Q: What does r2SCAN give for Ta3GeN [Cmcm]?
A: The density of electronic states g(E) within roughly 0.2 eV on either side of the Fermi level is 0.395 states/eV per atom.